DFT results

orthorhombic BaIn2S2Se2 (No. 66), As substitutional on S (AsS), substitution level 1/8
functional: r2SCAN+D3(BJ)-ATM
substitutional energy: 2.43 eV

X2-scandium oxyorthosilicate (No. 15), neutral He in an interstitial position (He_{i}), 32-atom cell, chemical potentials of the pure elements
functional: HSE06
remark: doubtful: it includes the strain energy of another functional's geometry
E_form: 0.77 eV

monoclinic Ag2GeTe3 (No. 9), Ga substitutional on Ge (GaGe), substitution level 1/6
functional: r²SCAN
lattice parameter along the a axis: 7.640 Å
unit cell dimension b: 13.52 Å
c-axis lattice parameter: 7.622 Å
average distance from the dopant site to its 4 nearest neighbors: 2.645 Å
relative change in volume per atom: -0.534 %

monoclinic V9W (No. 11)
functional: HSE06
theoretical VBM–CBM gap: 0.00 eV